Calculated properties

* TeO2 in P2_12_12_1, no. 19: SevenNet-0 (machine-learned potential) formation energy -1.07 eV/atom; vs experiment: TeO2 (P41212): formation enthalpy -322.6 kJ/mol (298 K)
* Ag2PbSi in P6_3/mmc, no. 194: MACE-MPA-0 (machine-learned potential) (remark: without LO-TO splitting) highest zone-center phonon frequency 169 cm-1
* LaYCr2O6 in R3, no. 146: HSE03 net magnetic moment 0.00 μB/atom
* GeSnO3 in Amm2: SevenNet-l3i5 (machine-learned potential) (remark: without LO-TO splitting) highest zone-center phonon frequency 631 cm-1